The band of the torsion of OH bonded to Hf (one mode per cell) at the reacting site after the step Hf-O-H* + SiH3(NiPr2) → Hf-O-SiH3* + HNiPr2 (earlier: HfCl4 binds at O-H and loses Cl as HCl, then H2O replaces the grafted group's Cl with OH, releasing HCl (three times)) on hydroxylated α-cristobalite SiO2(101) (single silanols, 4.9 OH/nm²) (1.6 nm² cell) was studied in rev-vdW-DF2 (remark: not checked against measurements; the product may have lower forms; less sure, as it couples to atoms that were held), where its IR intensity per cell with the field normal to the surface equals 8.8 km/mol.

Within rev-vdW-DF2, the band of the antisymmetric C-H stretch of CH3 bonded to N (the lower in wavenumber of 2 such; 2 modes per cell) at the reacting site after the step SiMe3(NMe2) → SiMe3* + NMe2* on bare buckled-dimer Si(100)-p(2×2) surface (1.2 nm² cell) (remark: not checked against measurements; the product may have lower forms) is found to have an IR intensity per cell with the field normal to the surface of 27 km/mol.

The band of the antisymmetric Hf-O stretch of O bonded to two Hf (mixed with the skeletal bend at Hf bonded to seven O; one mode per cell) at the reacting site before the step (O)2HfCl2* + H2O → (O)2HfCl(OH)* + HCl (earlier: HfCl4 binds at O-H and loses Cl as HCl, then the grafted group loses Cl as HCl to another O-H) on hydroxylated monoclinic HfO2(-111) slab carrying 2.3 bridging and 2.3 terminal OH groups per square nanometer (1.3 nm² cell) was studied in DFT-PBEsol (remark: not checked against measurements; rough, from few k-points), where its IR intensity per cell summed over both in-plane directions equals 410 km/mol.

Within DFT-PBEsol, the band of the skeletal bend at C bonded to three C and Hf (mixed with the skeletal bend at CH bonded to two C and Hf; the lower in wavenumber of 2 such; 4 modes per cell) at the reacting site after the step N-H* + Hf(MeCp)2Me(OMe) → N-Hf(MeCp)2(OMe)* + CH4 on β-Si3N4(0001) with NH2 and NH coverages of 6.0 and 6.0 nm⁻² (1.5 nm² cell) (remark: not checked against measurements; the product may have lower forms; less sure, as it couples to atoms that were held) is found to have an IR intensity per cell with the field normal to the surface of 2.6 km/mol.

Within r2SCAN+rVV10, the band of the O-H stretch of weakly hydrogen-bonded OH bonded to two Al (the lower in wavenumber of 2 such; one mode per cell) at the reacting site after the step O-H* + SiMe2(NMe2)2 → O-SiMe2(NMe2)* + HNMe2 on hydroxyl-covered (0001) face of alpha-Al2O3 with 15.3 bridged OH groups/nm² (1.4 nm² cell) (remark: not checked against measurements; the product may have lower forms) is found to have an IR intensity per cell with the field normal to the surface of 26 km/mol.